Computed values

Crystal & Case & Functional & F–Be bond length at the defect [Å] & net μ$_{spin}$ [μ_B] \\
\hline
α-gallium nitride & complex formed by a beryllium atom occupying a gallium lattice site and a fluorine atom occupying a nitrogen lattice site, -1 charge state, slightly distorted from Cs to C1 symmetry & DFT (r2SCAN) & 1.632 & 0 \\